{"compound": "CsSrH2F", "space_group": "P4/mmm", "method": "HSE06+BSE", "refractive index n at 589 nm with electron-hole interaction": 1.932}
{"compound": "carborundum (SiC)", "space_group": "P3m1", "system": "+1.5% biaxial strain in the (11-20) plane", "method": "G0W0+BSE", "refractive index n at 589 nm with electron-hole interaction": 2.673, "measured": "unstrained SiC (phase not stated): refractive index 2.65 (powder)"}
{"compound": "anhydrous cadmium sulfate (CdSO4)", "space_group": "Cmcm", "method": "HSE06+BSE", "refractive index n at 589 nm with electron-hole interaction": 1.823}
{"compound": "AlGeO3", "space_group": "P-31m", "system": "at 5 GPa", "method": "G0W0+BSE", "refractive index n at 589 nm with electron-hole interaction": 1.806}
{"compound": "Ca5B3O9F", "space_group": "Cm", "system": "+1.5% uniaxial strain along [010], other dimensions held", "method": "HSE06+BSE", "refractive index n at 589 nm with electron-hole interaction": 1.748}
{"compound": "ScAlCO", "space_group": "P6_3mc", "system": "+0.8% uniaxial strain along [1-100]", "method": "HSE06+BSE", "refractive index n at 589 nm with electron-hole interaction": 3.019}
{"compound": "gahnite (zinc aluminate)", "system": "-0.5% biaxial strain in the (001) plane", "method": "HSE06+BSE", "refractive index n at 589 nm with electron-hole interaction": 1.832, "measured": "unstrained ZnAl2O4 (gahnite, Fd-3m): refractive index 1.82 (single crystal, at 589 nm)"}
{"compound": "RbHS", "space_group": "Cmcm", "system": "at 3 GPa, started as Cmcm", "method": "HSE06+BSE", "refractive index n at 589 nm with electron-hole interaction": 1.997}
{"compound": "titanite-type CaGe2O5", "space_group": "C2/c", "system": "-3% uniaxial strain along [010]", "method": "HSE06+BSE", "refractive index n at 589 nm with electron-hole interaction": 1.943}
{"compound": "Ag2HPS4", "space_group": "P1", "method": "HSE06+BSE", "refractive index n at 589 nm with electron-hole interaction": 2.774}
{"compound": "ordered Sn0.25Ge0.75O2", "space_group": "C2/m", "method": "HSE06+BSE", "refractive index n at 589 nm with electron-hole interaction": 2.015}
{"compound": "2H-silver aluminium oxide", "system": "+3% uniaxial strain along [0001], other dimensions held", "method": "HSE06+BSE", "refractive index n at 589 nm with electron-hole interaction": 2.513}